According to DD-PBE0 on HSE06 geometries, Al on Ti's site next to Ga on Ti's site in rutile TiO2 (P42/mnm) (charge -1, spin 1/2, about C1 symmetry, nucleus: Ti with 6 O at 1.89 to 2.00 Å, 4.45 Å from the atom with the most spin) (remark: this charge is never the stable one) has an isotropic part of the ⁴⁷Ti hyperfine tensor of -0.54 MHz, an A_dip(⁴⁷Ti) (A∥ = A_iso + 2A_dip) of -0.18 MHz, a ⁴⁷Ti quadrupolar coupling constant of -19.7 MHz and a site spin magnetisation (Voronoi-cell integration) of 0.000 electrons.

At the PBEsol on HSE06 geometries level, Pt on Ti's site in tetragonal SrTiO3 (I4/mcm) (charge -1, spin 1/2, about C1 symmetry, nucleus: Ti with 6 O at 1.79 to 2.03 Å, 3.93 Å from the atom with the most spin) (remark: hardly checked against measurements for such a metal; some of the distortion may be the host's own) shows an isotropic part of the ⁴⁷Ti hyperfine tensor of -8.26 MHz and an A_dip(⁴⁷Ti) (A∥ = A_iso + 2A_dip) of -2.12 MHz.

At the PBEsol on HSE06 geometries level, a substitutional titanium impurity at the hafnium site complexed with a substitutional zirconium impurity at the hafnium site in monoclinic hafnium(IV) oxide (P21/c) (charge -1, spin 1/2, about C1 symmetry, nucleus: Ti with 7 O at 2.03 to 2.32 Å, part of the defect and with the most spin) (remark: transition-metal guests' couplings missed their lab check; much of the isotropic part may be the PAW potential's error; the orbital term is left out, and may be large) shows an isotropic part of the ⁴⁷Ti hyperfine tensor of 32.7 MHz.